First-principles data

We ran HSE06 on ScCsO2 (Cmce) and found that its net moment is 0.00 μB/atom.
When OsTiScO6 (P321) is calculated with r2SCAN+U, the net moment is 0.00 μB/atom.
When chromium(III) fluoride (P2_1/c) is calculated with r2SCAN+U, the net moment is 0.00 μB/atom.
When Cu5Co3Mg8Sb8 (R3m) is calculated with r2SCAN (remark: the magnetic order is undecided), the net moment is 0.13 μB/atom.
We ran r2SCAN+rVV10 on HfLaSbO5 (P2_1/c) and found that its net moment is 0.00 μB/atom.
We ran r2SCAN+rVV10 on hexagonal lithium zinc antimonide (P6_3mc) and found that its net moment is 0.00 μB/atom.
When In3Te4Br (C2) is calculated with r2SCAN+rVV10, the net moment is 0.00 μB/atom.
When ScMg2N2H (R3m) is calculated with r2SCAN, the net moment is 0.00 μB/atom.
We ran r2SCAN+rVV10 on silicon monoxide (Cmcm) and found that its net moment is 0.00 μB/atom.
When WIn2N4 (Fd-3m) is calculated with r2SCAN, the net moment is 0.00 μB/atom.
When ordered ZnSnAs1.5P0.5 (Pc) is calculated with r2SCAN+rVV10, the net moment is 0.00 μB/atom.
We ran r2SCAN on Al3Ru4Fe (P4/mmm) and found that its net moment is 0.00 μB/atom.
We ran r2SCAN+rVV10 on ScBiSe3 (P2_1/m) and found that its net moment is 0.00 μB/atom.
When alpha-thorium silicate is calculated with PBE0, the net moment is 0.00 μB/atom.
When WLaO5 (P2_1/c) is calculated with r2SCAN+rVV10, the net moment is 0.00 μB/atom.
We ran r2SCAN on YSrO2 (Pca2_1) and found that its net moment is 0.00 μB/atom.
When TaHfN3 (C2/m) is calculated with r2SCAN, the net moment is 0.00 μB/atom.
We ran r2SCAN on Nb2NiN4 (P4_122) and found that its net moment is 0.00 μB/atom.
When Pd3La (P6_3/mmc) is calculated with r2SCAN, the net moment is 0.00 μB/atom.
We ran r2SCAN on Cu2ZrO3 (P-1) and found that its net moment is 0.00 μB/atom.
We ran r2SCAN+rVV10 on Sn2Cu2O5 (P-1) (remark: the magnetic order is undecided) and found that its net moment is 0.03 μB/atom.
When Ag5S3 (P2_1) is calculated with r2SCAN+rVV10, the net moment is 0.00 μB/atom.
We ran r2SCAN on TaTi2N2 (C2/m) and found that its net moment is 0.00 μB/atom.
We ran r2SCAN+U on RbTlFeCrVO9P (C2/m) (remark: the magnetic order is undecided) and found that its net moment is 0.00 μB/atom.